formula	space group	case	functional	strain energy per atom [meV/atom]	direction-averaged in-plane stress σ_ip (positive for tension) [GPa]
RuWMoO8	Cm	(100) in-plane biaxial strain of -0.75%	MACE-MPA-0 (machine-learned potential)	2.173	-2.534
hexagonal nickel nitride	-	+3% biaxial (10-10) strain at constant perpendicular cell length	SevenNet-l3i5 (machine-learned potential)	17.54	8.896
Cs2Rh2NiS4	Cmme	(001) in-plane biaxial strain of -0.8%	PBEsol	0.606	-0.465
ordered CuIn0.5Al0.5O2	P2/m	(100) in-plane biaxial strain of +1%	PBEsol	1.461	2.160